crystal  space group  case  method  remark  result
MgLa₃O  #221  P = 2 GPa  LDA  -  electronic density of states near the Fermi level (within about 0.2 eV) 0.779 states/eV per atom
HfPd6Sn  P4/mmm  -  PBEsol  -  volume per atom 15.6 Å3/atom
CsAuC2  P42/mmc  -  PBEsol  doubtful  harmonic mean of the directional hole effective masses 0.834 m₀
Co₃CuNi₄  #123  -  SevenNet-0 (machine-learned potential)  without LO-TO splitting  maximum zone-center phonon frequency (no LO-TO splitting) 263 cm^-1